Simulation summary

Compound & Space group & experiment & Method & Remark & ΔH_f [eV atom⁻¹] \\
\hline
LaGaSi & C2/m & - & r²SCAN+D4+SOC & - & -0.64 \\
cubic Ti2WZr & Fm-3m, #225 & - & r²SCAN & - & 0.15 \\
orthorhombic RuW4Ta3 & Pmm2, #25 & - & HSE & doubtful: it includes the strain energy of another functional's geometry & 0.07 \\
CaCd3 & Pm-3m & CaCd3 (phase not stated): formation enthalpy = -30 kcal/mol (298 K) & MACE-MPA-0 (machine-learned potential) & - & -0.25 \\
rhombohedral CaSrBr2 & R-3m, #166 & - & PET-MAD-S 1.6 (machine-learned potential) & - & -1.69 \\
trigonal Bi2Sn3Se6 & P-31m, #162 & - & LDA+SOC & doubtful: it includes the strain energy of another functional's geometry & -0.30 \\
hexagonal Nb2TaN3 & P63/mmc, #194 & - & MACE-MPA-0 (machine-learned potential) & - & -1.10 \\
rhombohedral Sn3Ge3Pb2 & R3m, #160 & - & LDA & - & 0.12 \\